Computed values

At the r2SCAN level, Ni₇Ge(111) surface (Fm-3m, no. 225) shows a surface energy of 1.88 J/m².
According to r²SCAN+rVV10, CdCN₂(100) surface (I-42d, no. 122) has a surface energy of 0.56 J/m².
At the r2SCAN level, the (201) surface of V6IrSi (Pm-3) shows a surface energy of 2.97 J/m².
According to r²SCAN+rVV10, Sc₆Se₅(131) surface (C2/m, no. 12) has a surface energy of 0.62 J/m².
According to r2SCAN, Nb₂CAs MAX phase(10-10) surface has a surface energy of 1.78 J/m².
At the r2SCAN level, the (110) surface of USn2 (Cmmm) shows a surface energy of 0.99 J/m².
According to PBEsol, the (001) surface of ZrGe2 (Cmcm) has a surface energy of 1.36 J/m².
According to r2SCAN, OsNb₃₆Si₂₃(102) surface (Pmm2, no. 25) has a surface energy of 2.42 J/m².
According to r2SCAN, Zn₃LuN₃(11-28) surface (P6₃/mmc, no. 194) has a surface energy of 1.35 J/m².
At the r²SCAN+rVV10 level, TaSn₇Pb₈Te₁₆(010) surface (Cm, no. 8) shows a surface energy of 0.40 J/m².
According to r2SCAN, Ta₅TiC₆(10-1) surface (C2/m, no. 12) has a surface energy of 1.78 J/m².
At the r2SCAN level, Co₂CeGeC(111) surface (Cmcm, no. 63) shows a surface energy of 1.74 J/m².
At the r²SCAN+rVV10 level, AlTiAu₂(211) surface (Fm-3m, no. 225) shows a surface energy of 1.60 J/m².
At the r2SCAN level, AlGe(101) surface (Pbca, no. 61) shows a surface energy of 0.76 J/m².
According to r²SCAN+rVV10, CoZn₃Hg₈Te₁₂(10-1) surface (P1, no. 1) (remark: may be polar) has a surface energy of 0.40 J/m².
At the r2SCAN level, CoYSi₂(131) surface (Cmcm, no. 63) (non-spin-polarized) shows a surface energy of 1.51 J/m².
At the r2SCAN level, Nb₂Ta₃Ge₄(10-2) surface (P2₁/c, no. 14) shows a surface energy of 1.58 J/m².
According to r2SCAN, SrBiO₅N(150) surface (Cmcm, no. 63) has a surface energy of 0.51 J/m².
At the r²SCAN+rVV10 level, the (012) surface of Na2PdBr6 (P21/c) shows a surface energy of 0.26 J/m².
According to r²SCAN+rVV10, ZrSI(010) surface (Cmcm, no. 63) has a surface energy of 0.09 J/m².
According to r2SCAN, SiB₃(010) surface (Imma, no. 74) (remark: may be polar) has a surface energy of 2.13 J/m².
According to r²SCAN+rVV10, Rh₄KAs₁₂(100) surface (Im-3, no. 204) has a surface energy of 1.06 J/m².
According to r2SCAN, ZnCu₂SiTe₃S(100) surface (P1, no. 1) has a surface energy of 0.40 J/m².
At the r2SCAN level, Pd₁₅FeSe₃₂(010) surface (P-1, no. 2) shows a surface energy of 0.61 J/m².
According to r²SCAN+U, double perovskite TaCrSr₂O₆(210) surface has a surface energy of 1.70 J/m².
According to r2SCAN, Cu₃PtMg₂(02-21) surface (R-3m, no. 166) has a surface energy of 1.50 J/m².
At the r2SCAN level, the (321) surface of Y12Ni6Tl (Im-3) shows a surface energy of 1.20 J/m².
At the r²SCAN+rVV10 level, OsTcTi₂(221) surface (Fm-3m, no. 225) shows a surface energy of 3.46 J/m².
At the r2SCAN level, the (011) surface of La2Pd3Cd (Pmc21) shows a surface energy of 1.05 J/m².
According to r2SCAN, Al₅Pt₂Ba(013) surface (Immm, no. 71) has a surface energy of 1.17 J/m².
According to r2SCAN, Cu₄LaSi₂(010) surface (Cmmm, no. 65) has a surface energy of 1.43 J/m².
According to r²SCAN+rVV10, Ga₂HgTe₄(105) surface (I-42m, no. 121) (remark: may be polar) has a surface energy of 0.45 J/m².